Within r2SCAN meta-GGA, the (100) surface of Na3Ag3Ga8 in Immm is found to have a workfunction of 4.0 eV. Within r2SCAN meta-GGA, the (1 0 1) face of BaPdIn6 in P4/mmm is found to have a workfunction of 3.4 eV. The (13-41) face of SrRh12B6 in R-3m was studied in r2SCAN meta-GGA, where its workfunction equals 4.7 eV. The (01-12) face of Nb3W2Mo4 in P-3m1 was studied in r2SCAN meta-GGA, where its workfunction equals 4.2 eV. The (0 0 1) face of Ta2Be in I4/mcm was studied in r2SCAN meta-GGA, where its workfunction equals 5.0 eV. Within r2SCAN meta-GGA, the (1 1 2) face of Rh4ZnSi2 in P4/mmm is found to have a workfunction of 4.8 eV. Measurements on Co (P63/mmc) find a work function of 4.79 eV. Within r2SCAN meta-GGA, the (1 0 0) face of cobalt in Im-3m is found to have a workfunction of 4.0 eV. The (010) surface of La2InTe in Cmcm was studied in r2SCAN meta-GGA, where its workfunction equals 3.2 eV. Within r2SCAN meta-GGA, the (100) surface of Au3In in Pmmn is found to have a workfunction of 4.8 eV. Within r2SCAN meta-GGA, the (1 1 6) face of Sc3TaRu4 in I4/mmm is found to have a workfunction of 3.9 eV. Within r2SCAN meta-GGA, the (1 3 0) face of CaFe3O5 in Cmcm is found to have a workfunction of 3.2 eV. The (101) surface of Sr3Ag4Ga4 in Immm was studied in r2SCAN meta-GGA, where its workfunction equals 2.8 eV. Within r2SCAN meta-GGA, the (1 0 0) face of Zr3Si in P42/n is found to have a workfunction of 3.5 eV. Within r2SCAN meta-GGA, the (101) surface of HfZr7 in Immm is found to have a workfunction of 3.4 eV. Within r2SCAN meta-GGA, the (110) surface of CsCl-type RuSi in Pm-3m is found to have a workfunction of 5.0 eV. The (3 0 1) face of Pd4Au5 in I4/mmm was studied in r2SCAN meta-GGA, where its workfunction equals 5.3 eV. Within r2SCAN meta-GGA, the (0 4 1) face of W2SiB2 in Cmmm is found to have a workfunction of 4.6 eV. The (201) surface of Y3ThAs4 in Cmmm was studied in r2SCAN meta-GGA, where its workfunction equals 3.3 eV. Within r2SCAN meta-GGA, the (0001) face of Zr2Se in P63/mmc is found to have a workfunction of 4.8 eV. Within r2SCAN meta-GGA, the (1 1 4) face of Sc2TiPt3 in Immm is found to have a workfunction of 3.9 eV. The (1 0 5) face of MgTi4N5 in Immm was studied in r2SCAN meta-GGA, where its workfunction equals 2.8 eV. Within r2SCAN meta-GGA, the (021) surface of Mn2Ir in Cmcm is found to have a workfunction of 3.7 eV. Within r2SCAN meta-GGA, the (0 0 1) face of FeB-type titanium monosilicide is found to have a workfunction of 4.0 eV. The (1 1 1) face of dicobalt boride in I4/mcm was studied in r2SCAN meta-GGA, where its workfunction equals 4.7 eV. Within r2SCAN meta-GGA, the (2 1 1) face of Th2In in I4/mcm is found to have a workfunction of 3.6 eV. The (113) surface of Sc3CuGe3 in C2/m was studied in r2SCAN meta-GGA, where its workfunction equals 4.2 eV. The (20-21) face of D019 Mn3Ge was studied in r2SCAN meta-GGA, where its workfunction equals 4.2 eV. The (1 0 0) face of Ca2Pt3Al9 in Cmcm was studied in r2SCAN meta-GGA, where its workfunction equals 3.9 eV. Within r²SCAN+rVV10, the (1 3 1) face of YSc2Te in Cmcm is found to have a workfunction of 3.2 eV. The (10-14) face of Y2AsS in R-3m was studied in r2SCAN meta-GGA, where its workfunction equals 2.7 eV. The (0 0 1) face of Ni4Ge3Si in P21/m (spin polarisation off) was studied in r2SCAN meta-GGA, where its workfunction equals 4.5 eV. The (0 0 1) face of ZrMn4Si2 in P42/mnm was studied in r2SCAN meta-GGA, where its workfunction equals 4.1 eV.